First-principles data

We ran DFT (PBEsol) on Al-terminated θ-CuAl2(001)/N-terminated TaN(0001) (WC type) coincidence interface with W on the Cu site (one solute atom per 1.08 nm², matched at 3:15 surface cells, rotated by 15°, TaN strained by 0.1% and -3.7%) (remark: not checked against measurements; an idealized interface, with no sites tried inside the TaN) and found that its solute segregation energy to the energetically preferred site from a substitutional site in bulk CuAl2 (negative if bound) is -1.10 eV.